Calculated properties

With r2SCAN+rVV10, we obtain for a neutral missing As atom ($\mathrm{v_{As}}$) (8-fold site) in Ca$_2$La$_4$As$_3$N$_2$ in I4/mmm (supercell size: 33 atoms) a density of states within about 0.4 eV of the Fermi level of 0.271 states/eV per atom.

With LDA, we obtain for a neutral missing Zn atom ($\mathrm{v_{Zn}}$) in Zr$_2$RuZn$_3$ in R$\bar{3}$m (supercell size: 24 atoms) a density of states within about 0.4 eV of the Fermi level of 0.922 states/eV per atom.

Calculations on Rh incorporated on the Ta sublattice ($\mathrm{Rh_{Ta}}$) in M-type GdTaO$_4$ (substitution level 1/4) with HLE17 (remark: doubtful) yield a net spin moment of the cell of 26 μB and a largest spin moment on one atom of 6.664 μB.

With HISS+SOC, we obtain for MoWPt$_4$Ni$_3$ in Cm (remark: doubtful: it includes the strain energy of another functional's geometry) an energy of mixing from W2Pt4Ni3 and Mo2Pt4Ni3 in the C2/m structure of -0.177 meV/atom.